Calculated properties

r²SCAN run on Ca2Ag4InGa3 (space group P-4m2) finished: electron occupation of the 4s subshell per gallium atom = 1.5, centre of gravity of the occupied Ga 4s states with respect to the Fermi energy = -6.33 eV, electron occupation of the 4p subshell per gallium atom = 2.7, centre of gravity of the occupied Ga 4p states with respect to the Fermi energy = -2.46 eV
r2SCAN+rVV10 run on Pb4La2O7 (space group P-1) finished: electron occupation of the 6s subshell per lead atom = 1.6, Pb 6s-band center vs. VBM (occupied states) = -5.83 eV, electron occupation of the 6p subshell per lead atom = 1.2, Pb 6p-band center vs. VBM (occupied states) = -2.36 eV, electron occupation of the 5d subshell per lanthanum atom = 1.1, La 5d-band center vs. VBM (occupied states) = -2.30 eV
r²SCAN run on Y4MgAg5 (space group P4/mmm) finished: electron occupation of the 4d subshell per yttrium atom = 2.2, centre of gravity of the occupied Y 4d states with respect to the Fermi energy = -1.93 eV, electron occupation of the 4d subshell per silver atom = 9.8, centre of gravity of the occupied Ag 4d states with respect to the Fermi energy = -5.24 eV
r2SCAN+rVV10 run on YTeS (space group Immm) finished: electron occupation of the 4d subshell per yttrium atom = 1.8, electron occupation of the 5s subshell per tellurium atom = 1.8, centre of gravity of the occupied Te 5s states with respect to the Fermi energy = -11.20 eV, electron occupation of the 5p subshell per tellurium atom = 4.3, centre of gravity of the occupied Te 5p states with respect to the Fermi energy = -2.72 eV, electron occupation of the 3p subshell per sulfur atom = 4.8
r2SCAN+rVV10 run on Ba3ThTe7 (space group Imm2) finished: electron occupation of the 5p subshell per barium atom = 6.0, Ba 5p-band center vs. VBM (occupied states) = -12.99 eV, electron occupation of the 6d subshell per thorium atom = 2.5, electron occupation of the 5f subshell per thorium atom = 0.6, Th 5f-band center vs. VBM (occupied states) = -1.02 eV, electron occupation of the 5s subshell per tellurium atom = 1.8
r²SCAN run on La12Fe6Ga (space group Im-3) finished: electron occupation of the 5d subshell per lanthanum atom = 2.3, centre of gravity of the occupied La 5d states with respect to the Fermi energy = -1.41 eV, electron occupation of the 4f subshell per lanthanum atom = 0.1, centre of gravity of the occupied La 4f states with respect to the Fermi energy = -1.08 eV, electron occupation of the 3d subshell per iron atom = 6.8, centre of gravity of the occupied Fe 3d states with respect to the Fermi energy = -2.25 eV
r²SCAN run on TaCuSi (space group Pnma) finished: electron occupation of the 5d subshell per tantalum atom = 4.3, centre of gravity of the occupied Ta 5d states with respect to the Fermi energy = -2.99 eV, electron occupation of the 3d subshell per copper atom = 9.6, centre of gravity of the occupied Cu 3d states with respect to the Fermi energy = -4.46 eV, electron occupation of the 3p subshell per silicon atom = 3.2, centre of gravity of the occupied Si 3p states with respect to the Fermi energy = -4.55 eV
r²SCAN run on Pd4Au4In (space group I4/mmm) finished: electron occupation of the 4d subshell per palladium atom = 9.4, centre of gravity of the occupied Pd 4d states with respect to the Fermi energy = -2.36 eV, electron occupation of the 5d subshell per gold atom = 9.7, centre of gravity of the occupied Au 5d states with respect to the Fermi energy = -4.28 eV, electron occupation of the 5s subshell per indium atom = 1.1, centre of gravity of the occupied In 5s states with respect to the Fermi energy = -6.54 eV